Computed values

RPBE ΔSCF on r2SCAN+rVV10 geometries predicts that a surface Ti atom (bonded to 8 Si, and to N of the adsorbate; level with the adsorbate-free surface's top heavy atom) beside intact adsorbed N2H4 on clean (001)-oriented C54 TiSi₂ surface (adsorbate coverage of 0.64 per nm²) (remark: its lab check passed, but had no case like this; the thin slab distorts; the surface is metastable, as it has a lower form; its calibration, in a metal, may not carry over) has a Ti 2p3/2 core-level binding energy relative to EF (calibrated against one experimental peak) of 453.98 eV.